crystal, space group, functional, result
RaVF6, C2/m, r2SCAN+U, "sizes of spin moments (with spin-orbit coupling, V) 0.78 μB; net spin moment (with spin-orbit coupling) 1.00 μB per formula unit"
NpTa₂N₄, Cmcm, r²SCAN, "sizes of spin moments (with spin-orbit coupling, Np) 2.87 μB"
Tl3Pu2VSe6, C2/m, r2SCAN+rVV10, "sizes of spin moments (with spin-orbit coupling, Pu) 4.46 μB; sizes of spin moments (with spin-orbit coupling, V) 2.32 μB; net spin moment (with spin-orbit coupling) 11.71 μB per formula unit"
NpCuPO, P4/nmm, r²SCAN, "sizes of spin moments (with spin-orbit coupling, Np) 2.64 μB"
MnPt₅Se, P4/mmm, r²SCAN, "sizes of spin moments (with spin-orbit coupling, Mn) 4.18 μB"
Ra₂CaPuO₆, C2/m, r2SCAN+U, "sizes of spin moments (with spin-orbit coupling, Pu) 1.96 μB"
CsCrPuS₃, Cmcm, r2SCAN+rVV10, "sizes of spin moments (with spin-orbit coupling, Cr) 3.32 μB; sizes of spin moments (with spin-orbit coupling, Pu) 4.46 μB; net spin moment (with spin-orbit coupling) 8.85 μB per formula unit"
K2Pu2ZrSe6, C2/m, r2SCAN+rVV10, "sizes of spin moments (with spin-orbit coupling, Pu) 4.62 μB; net spin moment (with spin-orbit coupling) 9.72 μB per formula unit"
TlCuMnCl₆, C2, r2SCAN+U+rVV10, "sizes of spin moments (with spin-orbit coupling, Cu) 0.57 μB; sizes of spin moments (with spin-orbit coupling, Mn) 3.81 μB; net spin moment (with spin-orbit coupling) 5.00 μB per formula unit"
Rb2CdU2Se6, C2/m, r2SCAN+rVV10, "sizes of spin moments (with spin-orbit coupling, U) 1.89 μB; net spin moment (with spin-orbit coupling) 3.78 μB per formula unit"
Rb₄CdPu₃O₁₂, Im3̄m, r2SCAN+U, "sizes of spin moments (with spin-orbit coupling, Pu) 1.82 μB"
Ce₄ThN₅, I4/m, r²SCAN, "sizes of spin moments (with spin-orbit coupling, Ce) 0.65 μB; net spin moment (with spin-orbit coupling) 3.19 μB per formula unit"